DFT results

Within r²SCAN+rVV10, MgMo3S4 (P-1) is found to have a shear modulus G of 52 GPa and a Young's modulus E of 133 GPa.

AgMgFeF6 (#163) was studied in HSE06, where its atomic volume equals 14.2 Å3/atom.

Within r2SCAN, the (0001) facet of MnTa4S8 (#194) is found to have a work function of 4.27 eV.

Within r2SCAN, the (1 1 0) facet of Zr8Bi (#63) is found to have a surface energy of 1.47 J/m2.

Within r²SCANh, Ga2Si2O7 (#14) is found to have a total magnetic moment per atom of 0.00 μB per atom.

Ruddlesden–Popper Sr3V2O7 was studied in G₀W₀@HSE06, where its minimum spin-conserving direct band gap (HSE06+G0W0) equals 2.43 eV, its energy separation between spin-up and spin-down conduction band minima from one-shot GW on HSE06 equals 0.00 eV, its Eg (G0W0/HSE06) equals 2.27 eV and its valence band edge spin splitting (HSE06+G0W0) equals 0.00 eV.

The (1 0 1) facet of KAg9Al2 (#141) was studied in r2SCAN, where its work function equals 3.49 eV.

Within r2SCAN, CdAsP (#24) is found to have a ρ of 5.06 g/cm³, an energy relative to competing phases of 30 meV atom⁻¹ and an E_coh per atom of 2.59 eV atom⁻¹.

CuGeO3 (copper germanate) (#14) was studied in r²SCAN+U, where its shear modulus G equals 74 GPa and its Young's modulus E equals 194 GPa.

The (01-12) facet of LuMg2Cr3S8 (#166) was studied in r2SCAN, where its ionization potential equals 5.93 eV.

KGe2N3 (Cmc21) was studied in HSE06, where its theoretical electronic band gap equals 3.25 eV.

FeNbTe2 (P21/c) was studied in r²SCAN+rVV10, where its ρ equals 7.05 g/cm³, its energy relative to competing phases equals 50 meV atom⁻¹, its E_coh per atom equals 4.54 eV atom⁻¹ and its total density of states (TDOS) at EF equals 0.27 per eV per atom.

Within r²SCAN+DMFT at 600 K, Mg2MnF6 (#162) is found to have a relative DMFT spectral weight of the magnetic ions at the poorer gap edge (taken as 0 for no gap or a gap set by a wide band) of 88 %.

Ra8Sb4O17 (#8) was studied in HSE06, where its theoretical Eg^dir equals 3.37 eV.

Cs2SiS3 (#12) was studied in HSE06, where its theoretical electronic band gap equals 4.05 eV.

The (1 1 0) facet of ZrWO4 (#13) was studied in r2SCAN, where its ionization potential equals 5.01 eV.